DFT results

TiNbNi<sub>2</sub>Si<sub>4</sub> (P2/m, monoclinic); PBE; cell volume per atom 13.7 Å³/atom